When interstitially incorporated Al in amorphous GeSe (net charge +2, mean of the cells) is calculated with PBEsol on r2SCAN geometries (remark: not checked against measurements; a learned potential made the glass; charge or spin leaves the guest in some cells; a lower path may be missing), the migration energy barrier to a distance of 10 Å, referenced to the lowest site is 1.38 eV.